Compound & Symmetry & Case & Functional & Result \\
\hline
NiCuSn4 & No. 123 & aluminum-on-tin substitution, 1/16 substitution & HSE & substitution energy -0.36 eV \\
SnPbGe10S2Se10 & Cm & - & SCAN+rVV10 & formation energy -0.24 eV per atom \\
MoRh2(001) slab & No. 62 & 16.4 Å thick film & r²SCAN & work function 4.27 eV \\
Rb2NaScBr6 & No. 87 & neutral hydrogen at an interstitial site, supercell of 30 atoms & GGA-PBEsol & net spin moment of the cell 1 μB; largest spin moment on one atom 0.637 μB \\